Computed values

cubic SnCsBr3 (space group Pm-3m, cubic) by HSE06 hybrid DFT → calculated least direct gap 0.68 eV
NaOH (space group Pmn21, orthorhombic) by r²SCAN, for one domain at 0 K → size of the longitudinal piezoelectric coefficient d along c 28.3 pC/N
ScAg2In (space group Fm-3m) by r²SCAN+rVV10 → highest vibration at Γ, without the longitudinal shift 203 cm⁻¹, lowest optical vibration 100 cm⁻¹, frequency of Sc in step with its own copies 190 cm⁻¹
Cs3Sc3Zr2S10 (cesium scandium zirconium sulfide) (space group Cm, monoclinic) by r²SCAN+rVV10 → magnetic moment 0.00 μB per atom
BaSbO3Se (space group R-3) by r2SCAN meta-GGA → volume 22.1 Å³ per atom
Re3Tc (space group P63/mmc) by r2SCAN meta-GGA → formation energy 0.00 eV per atom
BaCd2P2 (barium cadmium phosphide) (space group P-3m1, trigonal) by r²SCAN+rVV10 → density-of-states mass of the electrons 0.36 mₑ, electron mass in the lightest direction 0.13 mₑ, electron mass in the heaviest direction 3.47 mₑ, electrons' distance to the next band at their edge 1.08 eV, density-of-states mass of the holes 0.81 mₑ, hole mass in the lightest direction 0.34 mₑ
KIrO3 (space group Pm-3m) by r2SCAN meta-GGA → magnetic moment 0.38 μB per atom
CsAlMo2O8 (space group P-3) by r2SCAN meta-GGA → formation energy -2.45 eV per atom
InLiGeS4 (space group I-4, tetragonal) by r²SCAN+rVV10 → formation energy -0.81 eV per atom
TaScO3F2 (space group C2/c, monoclinic) by HSE06 hybrid DFT → calculated band gap 4.41 eV
AlPN2 (space group P21) by r2SCAN meta-GGA → volume 13.0 Å³ per atom